DFT results

In1 Si1 Ti2 (space group P4/mmm, no. 123) was studied in r²SCAN, where its ΘD (elastic) equals 385.5 K.